crystal, space group, functional, result
Cu3AsS3, C2/c, DFT-r2SCAN, "band centre from the valence band top (filled shells, S 3p) -4.42 eV"
Cs3PaSn2S6, C2/m, r²SCAN+rVV10, "band centre from the valence band top (filled shells, Sn 5s) -5.03 eV; electrons per atom (filled shells, Sn 5p) 1.6; electrons per atom (filled shells, S 3p) 4.7; band centre from the valence band top (filled shells, S 3p) -2.39 eV"
SnVBr4, No. 10, r²SCAN+U+rVV10, "band centre from the valence band top (filled shells, Br 4p) -3.43 eV"
K4ZrTe4, No. 137, r²SCAN+rVV10, "band centre from the valence band top (filled shells, Te 5p) -1.06 eV"